With r2SCAN, we obtain for a (21-31)-oriented surface of Ba8As3Te3 (No. 146) (remark: on the first side of (21−31), with the saddle 0.03 eV below the gas) an activation barrier Ea for dissociative adsorption of NH3(g) calculated with the r2SCAN functional of 0.00 eV.
Calculations on a (100)-oriented surface of In4Sr5 (No. 12) with r2SCAN (remark: on (100), N next to Sr, H to In and Sr) yield an activation barrier Ea for dissociative adsorption of NH3(g) calculated with the r2SCAN functional of 0.17 eV, an energy barrier for NH3 dissociation from the molecularly adsorbed state (r²SCAN) of 0.90 eV, an ETS(NH3 dissociation, r²SCAN) of 0.17 eV and an energy of dissociatively adsorbed NH3 with adjacent fragments, using the r²SCAN functional of -1.29 eV.
With r2SCAN, we obtain for a (10-110)-oriented surface of Ta2Hf3C5 (No. 166) (remark: on (1 0 −1 10), with the saddle 0.05 eV below the gas) an activation barrier Ea for dissociative adsorption of NH3(g) calculated with the r2SCAN functional of 0.00 eV.
With r2SCAN, we obtain for a (010)-oriented surface of ReLiO3 (No. 13) (remark: on (010), with the saddle 0.04 eV below the gas) an activation barrier Ea for dissociative adsorption of NH3(g) calculated with the r2SCAN functional of 0.00 eV.